## rhombohedral Cu<sub>4</sub>In<sub>7</sub>Sb (R3m)
SevenNet-0 (machine-learned potential) results
bulk modulus B<sub>0</sub>: 56 GPa

## FeSn2 (Fmmm), +2% uniaxial strain along [001]
WC results
magnetic moment per atom: 0.00 μB/atom